Simulation summary

[GGA-PBEsol] alpha-cristobalite SiO₂ (101) surface carrying 4.9 × 10¹⁴ single silanols/cm², band of the bend of OH bonded to Si (mixed with the Si-O stretch of OH bonded to Si; motion of the slab's own bonds; the higher in wavenumber of 2 such; one mode per cell) at the reacting site after the step Mo(CO)6 → Mo(CO)5* + CO, computational cell 1.6 nm² in area (remark: such values missed their lab check in r2SCAN+rVV10; the product may have lower forms): harmonic frequency ω = 982 cm^-1